wurtzite-type Al0.83Sc0.17N with lutetium substituted on 12.5% of the cation sites, no applied stress, one SQS realization with cell contents Al34Sc8Lu6N48, uniformly poled (one domain) by HSE06 hybrid DFT (remark: the same calculation in r2SCAN+rVV10 missed its lab check) => piezoelectric coefficient d33 17.8 pm/V, piezoelectric coefficient d31 -6.7 pm/V, piezoelectric coefficient d15 -2.5 pm/V, film piezoelectric modulus d33,f under substrate clamping, along c 10.17 pm/V
zinc- and hafnium-codoped wurtzite AlN, with 4.17% and 4.17% of cation sites occupied, respectively, no applied stress, one SQS realization with cell contents Al44Zn2Hf2N48, uniformly poled (one domain) by HSE06 hybrid DFT (remark: the same calculation in r2SCAN+rVV10 missed its lab check) => piezoelectric coefficient d33 6.5 pm/V, piezoelectric coefficient d31 -2.6 pm/V, piezoelectric coefficient d15 -2.8 pm/V, film piezoelectric modulus d33,f under substrate clamping, along c 4.78 pm/V
Zr-substituted polar orthorhombic HfO2 (75% of cation sites) with plane-by-plane dopant filling of adjacent cation planes normal to the Pca2_1 c axis, zero stress, Zr24Hf8O64 supercell, single domain, axis 1 ∥ long axis, axis 3 ∥ P (fluorite reference) by DFT (PBEsol) (remark: not checked against measurements) => piezoelectric coefficient d33 -2.4 pm/V, piezoelectric coefficient d31 -2.3 pm/V, piezoelectric coefficient d32 -2.7 pm/V, piezoelectric coefficient d15 -2.9 pm/V, piezoelectric coefficient d24 9.0 pm/V, film piezoelectric modulus d33,f under substrate clamping, along c -4.04 pm/V
polar orthorhombic (Pca21) Hf0.5Zr0.5O2 with La on 3.12% of the cation sites, Y on 3.12% of the cation sites and compensating vacancies on 1.56% of the O sites, stress-free, one quasi-random Hf15Zr15LaYO63 cell, single domain, axis 1 the long one and 3 along the polarization as counted from fluorite by DFT-LDA (remark: not checked against measurements) => piezoelectric coefficient d33 -3.5 pm/V, piezoelectric coefficient d31 -0.3 pm/V, piezoelectric coefficient d32 -3.1 pm/V, piezoelectric coefficient d15 -1.5 pm/V, piezoelectric coefficient d24 8.1 pm/V, film piezoelectric modulus d33,f under substrate clamping, along c -4.64 pm/V
polar orthorhombic (Pca21) ZrO2 with Cd on 6.25% of the cation sites and compensating vacancies on 3.12% of the O sites, stress-free, one quasi-random Zr30Cd2O62 cell, single domain, axis 1 the long one and 3 along the polarization as counted from fluorite by DFT (PBEsol) (remark: not checked against measurements) => piezoelectric coefficient d33 -1.7 pm/V, piezoelectric coefficient d31 -1.0 pm/V, piezoelectric coefficient d32 -3.7 pm/V, piezoelectric coefficient d15 -1.8 pm/V, piezoelectric coefficient d24 9.0 pm/V, film piezoelectric modulus d33,f under substrate clamping, along c -3.37 pm/V
magnesium- and tantalum-codoped wurtzite GaN, with 25% and 12.5% of cation sites occupied, respectively, no applied stress, one SQS realization with cell contents Ga30Mg12Ta6N48, uniformly poled (one domain) by HSE06 hybrid DFT (remark: the same calculation in r2SCAN+rVV10 missed its lab check) => piezoelectric coefficient d33 6.4 pm/V, piezoelectric coefficient d31 -2.5 pm/V, piezoelectric coefficient d15 -2.9 pm/V, film piezoelectric modulus d33,f under substrate clamping, along c 4.52 pm/V
polar orthorhombic (Pca21) HfO2 with Y on 3.12% of the cation sites and Nb on 3.12% of the cation sites, stress-free, one quasi-random Hf30YNbO64 cell, single domain, axis 1 the long one and 3 along the polarization as counted from fluorite by r2SCAN meta-GGA (remark: not checked against measurements) => piezoelectric coefficient d33 -1.6 pm/V, piezoelectric coefficient d31 -4.2 pm/V, piezoelectric coefficient d32 -1.7 pm/V, piezoelectric coefficient d15 -3.4 pm/V, piezoelectric coefficient d24 7.0 pm/V, film piezoelectric modulus d33,f under substrate clamping, along c -3.26 pm/V
boron- and lutetium-codoped wurtzite AlN, with 8.33% and 8.33% of cation sites occupied, respectively, no applied stress, one SQS realization with cell contents Al40B4Lu4N48, uniformly poled (one domain) by r2SCAN meta-GGA (remark: the same calculation in r2SCAN+rVV10 missed its lab check) => piezoelectric coefficient d33 6.3 pm/V, piezoelectric coefficient d31 -2.5 pm/V, piezoelectric coefficient d15 -2.2 pm/V, film piezoelectric modulus d33,f under substrate clamping, along c 4.54 pm/V